DFT results

We ran r²SCAN+rVV10 with HSE06 band edges on 1L-WSe$_{2}$/1L-SnS (remark: this method failed a lab check: barrier for holes) and found that its hole barrier from the lower sheet into the upper is 0.123 eV.
When 1L-PdS$_{2}$/1L-InSe is calculated with r²SCAN+rVV10 with HSE06 band edges (remark: this method failed a lab check: barrier for holes), the hole barrier from the lower sheet into the upper is -0.267 eV.
When InSe on WTeS is calculated with r²SCAN+rVV10 with HSE06 band edges (remark: this method failed a lab check: barrier for holes), the hole barrier from the lower sheet into the upper is 0.404 eV.
When 1L-InSe/1L-HfNBr is calculated with r²SCAN+rVV10 with HSE06 band edges (remark: this method failed a lab check: barrier for holes), the hole barrier from the lower sheet into the upper is -0.554 eV.
We ran r²SCAN+rVV10 with HSE06 band edges on 1L-MoTeSe/1L-ZrSSe (remark: this method failed a lab check: barrier for holes) and found that its hole barrier from the lower sheet into the upper is -0.504 eV.
When 1L-GeSe/1L-PbI$_{2}$ is calculated with r²SCAN+rVV10 with HSE06 band edges (remark: this method failed a lab check: barrier for holes), the hole barrier from the lower sheet into the upper is -1.807 eV.
When 1L-MoTeSe/1L-WSe$_{2}$ is calculated with r²SCAN+rVV10 with HSE06 band edges (remark: this method failed a lab check: barrier for holes), the hole barrier from the lower sheet into the upper is 0.500 eV.
When 1L-WSeS/1L-MoS$_{2}$ is calculated with r²SCAN+rVV10 with HSE06 band edges (remark: this method failed a lab check: barrier for holes), the hole barrier from the lower sheet into the upper is -0.330 eV.
When 1L-MgPSe$_{3}$/1L-SiH is calculated with r²SCAN+rVV10 with HSE06 band edges (remark: this method failed a lab check: barrier for holes), the hole barrier from the lower sheet into the upper is 1.036 eV.
When phosphorene on TiNBr is calculated with r²SCAN+rVV10 with HSE06 band edges (remark: unreliable, as it has next to no gap; this method failed a lab check: barrier for holes), the hole barrier from the lower sheet into the upper is -0.949 eV.
We ran r²SCAN+rVV10 with HSE06 band edges on BiBrTe on TiNBr (remark: this method failed a lab check: barrier for holes) and found that its hole barrier from the lower sheet into the upper is -1.021 eV.
When 1L-SnSb$_{2}$Te$_{4}$/1L-PtSTe is calculated with r²SCAN+rVV10 with HSE06 band edges (remark: this method failed a lab check: barrier for holes), the hole barrier from the lower sheet into the upper is -0.034 eV.
We ran r²SCAN+rVV10 with HSE06 band edges on 1L-ZrSSe/1L-MoTe$_{2}$ (remark: unreliable, as it has next to no gap; this method failed a lab check: barrier for holes) and found that its hole barrier from the lower sheet into the upper is 1.097 eV.
We ran r²SCAN+rVV10 with HSE06 band edges on 1L-ZrSSe/1L-GaTe (remark: this method failed a lab check: barrier for holes) and found that its hole barrier from the lower sheet into the upper is 0.585 eV.
We ran r²SCAN+rVV10 with HSE06 band edges on 1L-HfSeS/1L-ZrS$_{2}$ (remark: this method failed a lab check: barrier for holes) and found that its hole barrier from the lower sheet into the upper is -0.847 eV.
When 1L-In2Se3-up/1L-SnSe is calculated with r²SCAN+rVV10 with HSE06 band edges (remark: unreliable, as it has next to no gap; this method failed a lab check: barrier for holes), the hole barrier from the lower sheet into the upper is 1.538 eV.
We ran r²SCAN+rVV10 with HSE06 band edges on 1L-WSi$_{2}$N$_{4}$/1L-W$_{0.5}$Mo$_{0.5}$Se$_{2}$ (remark: this method failed a lab check: barrier for holes) and found that its hole barrier from the lower sheet into the upper is 0.285 eV.
We ran r²SCAN+rVV10 with HSE06 band edges on 1L-GeH/1L-PbI$_{2}$ (remark: this method failed a lab check: barrier for holes) and found that its hole barrier from the lower sheet into the upper is -1.669 eV.
When 1L-W$_{0.75}$Mo$_{0.25}$Te$_{2}$/1L-SnS is calculated with r²SCAN+rVV10 with HSE06 band edges (remark: this method failed a lab check: barrier for holes), the hole barrier from the lower sheet into the upper is -0.255 eV.
We ran r²SCAN+rVV10 with HSE06 band edges on 1L-PtSSe/1L-WTeS (remark: this method failed a lab check: barrier for holes) and found that its hole barrier from the lower sheet into the upper is 0.030 eV.
We ran r²SCAN+rVV10 with HSE06 band edges on MoTeSe on GeSe (remark: this method failed a lab check: barrier for holes) and found that its hole barrier from the lower sheet into the upper is 0.728 eV.
We ran r²SCAN+rVV10 with HSE06 band edges on 1L-BiOBr/1L-SnS$_{2}$ (remark: this method failed a lab check: barrier for holes) and found that its hole barrier from the lower sheet into the upper is 0.569 eV.
When 1L-GaSe/1L-MgAl$_{2}$S$_{4}$ is calculated with r²SCAN+rVV10 with HSE06 band edges (remark: this method failed a lab check: barrier for holes), the hole barrier from the lower sheet into the upper is 0.386 eV.
When 1L-MoO$_{3}$/1L-ZrNCl is calculated with r²SCAN+rVV10 with HSE06 band edges (remark: unreliable, as it has next to no gap; this method failed a lab check: barrier for holes), the hole barrier from the lower sheet into the upper is 2.219 eV.